First-principles data

At the GFN1-xTB (tight binding) level, NbS2 (P63/mmc) (P63/mmc symmetry prior to optimization) (remark: doubtful: it relaxed to a cell whose proportions differ from the given one's by over 8%) shows a density of states within about 0.4 eV of the Fermi energy of 0.919 states/eV per atom, a C11 of 102.7 GPa, a C12 of 60.00 GPa, a C13 of 45.43 GPa, a C33 of 199.9 GPa and a C44 of -5.92 GPa.

According to BEEF-vdW, Y3Co7Pd2 (R-3m) has a density of states within about 0.4 eV of the Fermi energy of 1.128 states/eV per atom, a spin polarization P close to the Fermi level of -59.98 % and a largest local magnetic moment (spin contribution) of 1.338 μ_B.